An In atom (neighbours O at 2.06, 2.08, 2.14, 2.18 and 2.28 Å; nearest metal In at 3.22 Å; 2.65 Å from the defect) at interstitial H (charge +1; as a hydroxyl; nearest metals Ga at 2.5 Å, Zn at 2.6 Å, In at 2.7 Å, In at 2.9 Å and In at 3.1 Å) in amorphous In-Ga-Zn oxide (In:Ga:Zn = 3:1:1) was studied in LAK on r²SCAN geometries (remark: such values missed their lab check, which had only other elements; a learned potential made the glass), where its ¹¹⁵In NMR quadrupolar coupling parameter C_Q equals -279 MHz and its electric field gradient asymmetry parameter equals 0.41.
Within LAK on r²SCAN geometries, an In atom (bonded to 6 O; to 5 O without the defect; 3.69 Å from the defect) at interstitial H (charge +1; as a hydroxyl; nearest metals In at 2.6 Å, In at 2.6 Å, Ga at 2.8 Å, In at 2.8 Å and In at 3.2 Å) in a-InGaO (In:Ga = 3:1) (remark: such values missed their lab check, which had only other elements; a learned potential made the glass; includes a lasting rearrangement of the glass) is found to have a ¹¹⁵In NMR quadrupolar coupling parameter C_Q of -422 MHz.
An In atom (bonded to 5 O; to 4 O without the defect; 3.38 Å from the defect) at interstitial H (charge +1; as a hydroxyl; nearest metals Ga at 2.3 Å, Ga at 2.6 Å, In at 2.7 Å, Ga at 2.9 Å and Ga at 3.1 Å) in amorphous InGaZnO4 with a low mass density of 4.75 g cm⁻³ was studied in DFT-r2SCAN (remark: such values missed their lab check, which had only other elements; a learned potential made the glass; includes a lasting rearrangement of the glass), where its ¹¹⁵In NMR quadrupolar coupling parameter C_Q equals -158 MHz and its electric field gradient asymmetry parameter equals 0.45.
Within r²SCAN with semicore states, an In atom (bonded to 6 O at 2.08 to 2.36 Å) in a-InGaZnO (In:Ga:Zn = 10:1:1) (melt-quench model no. 1, without defects) (remark: such values missed their lab check, which had only other elements; a learned potential made the glass) is found to have a ¹¹⁵In NMR quadrupolar coupling parameter C_Q of -243 MHz.